Calculated properties

1. bare β-Mo2N(001), etch step *NH2 + *NH → *N + NH3(g) (NH3 forming from NH2 and a neighbouring NH; once the site has reacted with 3 HCl), 1.44 nm² cell: transition-state theory on rev-vdW-DF2//r²SCAN+rVV10 (remark: not checked against measurements; its electronic state is in doubt; r2SCAN+rVV10's magnetism here may be an artefact; the initial surface may have a lower form; the surface is metastable, as it has a lower form) log10 of the barrier-crossing rate constant in s⁻¹ at 25 °C -14.3, log10 of the barrier-crossing rate constant in s⁻¹ at 250 °C -2.3, log10 of the barrier-crossing rate constant in s⁻¹ at 600 °C 4.1